DFT results

| crystal | space group | system | method | remark | defect formation energy [eV] |
|---|---|---|---|---|---|
| Ga7N2P3As2 | P1, triclinic | neutral native N interstitial, 28-atom cell, from the pure elements | MS-PBEl | doubtful: it includes the strain energy of another functional's geometry | 2.18 |
| CsAgF3 | Cmmm, orthorhombic | neutral F vacancy defect (site 1 of 2), 30-atom cell, from the pure elements | HSE06 hybrid DFT | doubtful: it includes the strain energy of another functional's geometry | 1.50 |
| Zr2Ir3PtSi4 | P-4m2 | neutral Zr-on-Ir antisite (4-fold site), 40-atom cell, from the pure elements | HSE06 hybrid DFT | doubtful: it includes the strain energy of another functional's geometry | 1.51 |
| UPS | P4/nmm, tetragonal | neutral P vacancy defect, 24-atom cell, from the pure elements | r2SCAN meta-GGA | doubtful: it includes the strain energy of another functional's geometry | 1.58 |
| CaLa3Se4 | Cmmm | neutral Se interstitial, 32-atom cell, from the pure elements | optPBE-vdW | doubtful: it includes the strain energy of another functional's geometry | 0.98 |
| CdHg2ZnTe4 | R3m | neutral Hg-on-Zn antisite, 32-atom cell, from the pure elements | GGA-PBEsol | - | 0.41 |
| Mg2YBiO6 | R3 | neutral Y-on-Mg antisite (site 1 of 2), 40-atom cell, from the pure elements | r2SCAN meta-GGA | - | -1.81 |
| ScHf3N4 | Pm-3m, cubic | neutral N vacancy defect (next to 4 Hf and 2 Sc), 32-atom cell, from the pure elements | DFT-LDA | doubtful: it includes the strain energy of another functional's geometry | 4.57 |
| BeLa3CrS7 | P6_3, hexagonal | neutral S vacancy defect (site 3 of 3), 24-atom cell, from the pure elements | HSE06 hybrid DFT | not the ground state | 2.29 |
| Cs2IrPdO6 | P-3m1, trigonal | neutral native Cs interstitial, 30-atom cell, from the pure elements | r2SCAN+D3(BJ) | not the ground state; doubtful: it includes the strain energy of another functional's geometry | -0.20 |
| W5Mo7 | P2/m | neutral W vacancy (site 4 of 4), 24-atom cell, Mo-rich | mBEEF | doubtful: it includes the strain energy of another functional's geometry | 3.53 |
| Ag2SnTe3 | Cc, monoclinic | neutral Ag vacancy defect (site 1 of 2), 36-atom cell, from the pure elements | r2SCAN meta-GGA | doubtful: it includes the strain energy of another functional's geometry | 0.31 |
| ZrNiGe2 | P4/nmm | neutral Zr vacancy, 32-atom cell, from the pure elements | PET-OMat-S (machine-learned potential) | - | 3.68 |
| Ti4SiC2Sb | P-6m2, hexagonal | neutral C vacancy defect, 32-atom cell, from the pure elements | GGA-PBEsol | - | 2.84 |
| HfZrNi4 | F-43m, cubic | neutral Hf-on-Ni antisite defect, 24-atom cell, from the pure elements | TM | doubtful: it includes the strain energy of another functional's geometry | 0.91 |
| Ni6In2C | P4/mmm | neutral Ni vacancy (12-fold site), 36-atom cell, from the pure elements | HSE06 hybrid DFT | doubtful: it includes the strain energy of another functional's geometry | 0.63 |
| SrPb2Te3 | P-3m1, trigonal | neutral Te vacancy defect (next to 6 Pb), 24-atom cell, from the pure elements | r2SCAN+rVV10 | - | 2.72 |
| Ca2Rh3NiGa4 | P-4m2 | neutral Ga vacancy (site 2 of 3), 30-atom cell, from the pure elements | HSE06 hybrid DFT | doubtful: it includes the strain energy of another functional's geometry | 2.19 |
| ZrTi2VN4 | F222, orthorhombic | neutral vanadium-on-Ti antisite defect (site 2 of 2), 32-atom cell, from the pure elements | SevenNet-0 (machine-learned potential) | doubtful | 1.63 |
| RbLuO2 | P63/mmc | neutral Lu vacancy, 32-atom cell, from the pure elements | DFT-LDA | doubtful: it includes the strain energy of another functional's geometry | 13.07 |
| Sr2AuGe3 | Fmmm | neutral Ge vacancy (site 2 of 2), 24-atom cell, from the pure elements | rMS-RPBEl | doubtful: it includes the strain energy of another functional's geometry | 1.39 |
| Ti3CAsN | P-3m1, trigonal | neutral N-on-As antisite defect, 48-atom cell, from the pure elements | r2SCAN meta-GGA | - | 0.32 |
| Cd7S3SeTe3 | R3m, rhombohedral | neutral Te vacancy defect (site 3 of 3), 42-atom cell, from the pure elements | r2SCAN+D3(BJ) | doubtful: it includes the strain energy of another functional's geometry | 2.55 |
| Mg3Zn4O7 | C2, monoclinic | neutral native O interstitial, 28-atom cell, from the pure elements | r2SCAN meta-GGA | - | 1.62 |
| Ga7AsSb6 | Imm2, orthorhombic | neutral As-on-Sb antisite defect (site 2 of 3), 28-atom cell, from the pure elements | PBEsol+D3(BJ) | doubtful: it includes the strain energy of another functional's geometry | -0.11 |
| HfTi4NbN6 | P3m1, trigonal | neutral N vacancy defect (site 5 of 6), 48-atom cell, from the pure elements | HSE06 hybrid DFT | doubtful: it includes the strain energy of another functional's geometry | 1.93 |
| Ca2PtPd3Al4 | P-4m2, tetragonal | neutral Pt-on-Pd antisite defect (5-fold site), 30-atom cell, from the pure elements | GGA-PBEsol | - | -0.71 |
| Y2MnIr4Si3 | P-4m2, tetragonal | neutral Y vacancy defect, 30-atom cell, from the pure elements | GGA-PBEsol | not the ground state | 4.77 |
| Mg8YZn4 | C2/m, monoclinic | neutral Mg vacancy defect (site 2 of 4), 52-atom cell, from the pure elements | DFT-LDA | doubtful: it includes the strain energy of another functional's geometry | 1.49 |
| In6P5As | C2, monoclinic | neutral In vacancy defect (site 2 of 3), 36-atom cell, from the pure elements | HSE06 hybrid DFT | doubtful: it includes the strain energy of another functional's geometry | 5.29 |
| CoFe | P-6m2, hexagonal | neutral Co vacancy defect, 36-atom cell, Co-rich | SevenNet-0 (machine-learned potential) | - | 2.10 |
| Ti3Ir | Fm-3m, cubic | neutral Ir vacancy defect, 32-atom cell, Ir-rich | r2SCAN meta-GGA | - | 5.46 |